Simulation summary

compound & system & functional & remark & result \\
\hline
reaction [WO2(C2HO4)(C2H2O4)(OH)(H2O)](aq) ⇌ [WO2(C2HO4)(C2O4)(H2O)]⁻(aq) + H2O + H⁺(aq) & ligand, in any protonation state: oxalate & ωB97M-V/SMD//B3LYP-D4 with no outer waters and a literature proton hydration energy & this method missed its lab check; the method's mean absolute error on like measurements is 4.1 log units & acid ionization constant (pK_a) at 25 °C -11.3; ΔG°_rxn(25 °C) -64.5 kJ mol⁻¹ \\
acid dissociation [Sr(C2H4NO2)(H2O)7]⁺ ⇌ [Sr(C2H4NO2)(OH)(H2O)6] + H⁺ in water & ligand, in any protonation state: glycinate & ωB97M-V/C-PCM//B3LYP-D4 with no outer waters and a literature proton hydration energy & the same calculation in ωB97M-V/SMD missed its lab check & acid ionization constant (pK_a) at 25 °C 16.4 \\
the aqueous equilibrium [CeF2(H2O)6]²⁺ ⇌ [CeF2(OH)(H2O)4]⁺ + H2O + H⁺ & - & ωB97M-V/SMD//B3LYP-D4 with 12 explicit outer waters & this method missed its lab check; the method's mean absolute error on like measurements is 1.6 log units & acid ionization constant (pK_a) at 25 °C 3.5; ΔG°_rxn(25 °C) 20.0 kJ mol⁻¹ \\
acid dissociation [Sn(C5H7O2)(H2O)2]⁺ ⇌ [Sn(C5H7O2)(OH)(H2O)] + H⁺ in water & ligand, in any protonation state: acetylacetonate & ωB97M-V/SMD//B3LYP-D4 with 12 explicit outer waters plus a DLPNO-CCSD(T) correction found without them & the same calculation in ωB97M-V/SMD missed its lab check; the method's mean absolute error on like measurements is 1.9 log units & acid ionization constant (pK_a) at 25 °C 2.4 \\
reaction [B(C2H3O2)(OH)2] + H2O ⇌ [B(C2H3O2)(OH)3]⁻ + H⁺ in aqueous solution & ligand, in any protonation state: acetate & r2SCAN-D4/SMD//B3LYP-D4 with 12 explicit outer waters & the same calculation in ωB97M-V/SMD missed its lab check; the method's mean absolute error on like measurements is 2.6 log units & acid ionization constant (pK_a) at 25 °C -0.9 \\
reaction [Mn(C2H7NO)(H2O)4]²⁺ ⇌ [Mn(C2H7NO)(OH)(H2O)3]⁺ + H⁺ in aqueous solution & ligand, in any protonation state: ethanolamine & r2SCAN-D4/SMD//B3LYP-D4 with 12 explicit outer waters & the same calculation in ωB97M-V/SMD missed its lab check; the method's mean absolute error on like measurements is 2.6 log units; a structure keeps a stray imaginary mode & acid ionization constant (pK_a) at 25 °C 5.3 \\
the aqueous equilibrium [ScCl(H2O)5]²⁺ ⇌ [ScCl(OH)(H2O)4]⁺ + H⁺ & - & ωB97M-V/SMD//B3LYP-D4 with 12 explicit outer waters & this method missed its lab check; the method's mean absolute error on like measurements is 1.6 log units & acid ionization constant (pK_a) at 25 °C 3.6; ΔG°_rxn(25 °C) 20.7 kJ mol⁻¹ \\
acid dissociation [Y(C2H6O7P2)(H2O)7]⁺(aq) ⇌ [Y(C2H5O7P2)(H2O)6](aq) + H2O + H⁺(aq) & ligand, in any protonation state: 1-hydroxyethane-1,1-diphosphonate & PBE0-D3(BJ)/SMD//B3LYP-D4 with no outer waters and a literature proton hydration energy & the same calculation in ωB97M-V/SMD missed its lab check; the method's mean absolute error on like measurements is 4.1 log units & acid ionization constant (pK_a) at 25 °C 4.0 \\
the aqueous equilibrium [Pb(C2HO4)(H2O)2]⁺ ⇌ [Pb(C2O4)(H2O)2] + H⁺ & ligand, in any protonation state: oxalate & PBE0-D3(BJ)/SMD//B3LYP-D4 with no outer waters and a literature proton hydration energy & the same calculation in ωB97M-V/SMD missed its lab check; the method's mean absolute error on like measurements is 4.1 log units & acid ionization constant (pK_a) at 25 °C 0.3 \\
aqueous-phase deprotonation [Ga(C2H3N3)2(H2O)4]³⁺ → [Ga(C2H3N3)2(OH)(H2O)3]²⁺ + H⁺ & ligand, in any protonation state: 1,2,4-triazole & PBE0-D3(BJ)/SMD//B3LYP-D4 with no outer waters and a literature proton hydration energy & the same calculation in ωB97M-V/SMD missed its lab check; the method's mean absolute error on like measurements is 4.1 log units & acid ionization constant (pK_a) at 25 °C -0.4 \\
protolytic equilibrium [Zn(C2H6O7P2)(H2O)4] ⇌ [Zn(C2H5O7P2)(H2O)4]⁻ + H⁺ in aqueous medium & ligand, in any protonation state: 1-hydroxyethane-1,1-diphosphonate & r2SCAN-D4/SMD//B3LYP-D4 with no outer waters and a literature proton hydration energy & the same calculation in ωB97M-V/SMD missed its lab check; the method's mean absolute error on like measurements is 4.0 log units & acid ionization constant (pK_a) at 25 °C 6.0 \\
aqueous-phase deprotonation [Bi(H3SiO4)(H2O)7]²⁺ → [Bi(H3SiO4)(OH)(H2O)5]⁺ + H⁺ + H2O & ligand, in any protonation state: silicate & LC-ωPBE-D3(BJ)/SMD//B3LYP-D4 with no outer waters and a literature proton hydration energy & the same calculation in ωB97M-V/SMD missed its lab check; the method's mean absolute error on like measurements is 4.1 log units & acid ionization constant (pK_a) at 25 °C 1.7 \\